First-principles data

## reaction Al(CH3)3* → Al(CH3)2* + CH3* on Al-terminated γ-TiAl(110) precovered with 17.5 Al per nm², surface cell area 1.37 nm²
harmonic transition-state theory on RPBE//rev-vdW-DF2 results
log10 of the reactive sticking coefficient at 300 °C: -4.5

## N2H4* dissociation to NH2NH* + H* on NH/Ir(211) with 9.1 NH species/nm², surface cell area 1.09 nm²
harmonic transition-state theory on optB88-vdW//rev-vdW-DF2 results
remark: the same calculation in rev-vdW-DF2 missed its lab check on clean surfaces' barriers; the layer rearranges into a higher form than its reference, and a lower one may exist; any barrier to entering the layer is left out
decadic logarithm of the reactive sticking coefficient at 300 °C in the absence of blocking by the layer: -3.2

## reaction AlH3(N(CH3)3)* → AlH3* + N(CH3)3* on Al/Ir-terminated IrAl(110) precovered with 2.9 CH2CHCH2 per nm², surface cell area 1.02 nm²
harmonic transition-state theory on r²SCAN+rVV10//rev-vdW-DF2 results
remark: the same calculation in rev-vdW-DF2 missed its lab check on clean surfaces' barriers; the barrier may be far too high, as the path may not begin at the reactant's lowest pose; only an estimate, as no saddle converged; may be too fast, as any rise to the separated fragments isn't counted
decadic logarithm of the reactive sticking coefficient at 300 °C in the absence of blocking by the layer: 0.0

## NH3(ad) → NH2(ad) + H(ad) on EtCp/Rh(211) (EtCp precoverage 1.7 × 10¹⁴ cm⁻²), surface cell area 1.78 nm²
harmonic transition-state theory on rev-vdW-DF2 results
remark: this method missed its lab check on clean surfaces' barriers; any barrier to entering the layer is left out
decadic logarithm of the reactive sticking coefficient at 300 °C in the absence of blocking by the layer: -1.8

## CH3CH(CH3)OH* dissociation to CH3C(CH3)OH* + H* on CH3/Ru(0001) with 5.9 CH3 species/nm², surface cell area 1.02 nm²
harmonic transition-state theory on RPBE//rev-vdW-DF2 results
remark: may be too fast, as any rise to the separated fragments isn't counted
decadic logarithm of the reactive sticking coefficient at 300 °C in the absence of blocking by the layer: -22.6

## dissociation of adsorbed SiH3N(CH3)2 into adsorbed N(CH3)2 and SiH3 on the Si-terminated (111) surface of C54 TiSi2 carrying 8.8 Br atoms per nm², surface cell area 1.36 nm²
harmonic transition-state theory on optB88-vdW//rev-vdW-DF2 results
remark: the same calculation in rev-vdW-DF2 missed its lab check on clean surfaces' barriers; the layer has a lower arrangement that the search missed; the surface itself rearranges; the layer rearranges into a higher form than its reference, and a lower one may exist; the search may have missed a lower arrangement of the layer; may include a further rebuilding of the surface; the layer is metastable; only an estimate, as no saddle converged; may be too fast, as any rise to the separated fragments isn't counted
decadic logarithm of the reactive sticking coefficient at 300 °C in the absence of blocking by the layer: -22.3

## reaction Al(N(CH3)2)3* → Al(N(CH3)2)2* + N(CH3)2* on Al-terminated θ-CuAl2(001) precovered with 15.9 Al per nm², surface cell area 1.83 nm²
harmonic transition-state theory on RPBE//rev-vdW-DF2 results
remark: the surface itself rearranges; may be too fast, as any rise to the separated fragments isn't counted
log10 of the reactive sticking coefficient at 300 °C: -1.0

## elementary step SiH4* → SiH3* + H* on the Co/Si-terminated CoSi(100) surface precovered by 2.6 acac nm⁻², 1.56 nm² cell, acac: acetylacetonate
harmonic transition-state theory on optB88-vdW//rev-vdW-DF2 results
remark: the same calculation in rev-vdW-DF2 missed its lab check on clean surfaces' barriers; the barrier may be too high, as the path starts above the reactants' lowest state; any barrier to entering the layer is left out
decadic logarithm of the reactive sticking coefficient at 300 °C in the absence of blocking by the layer: -0.6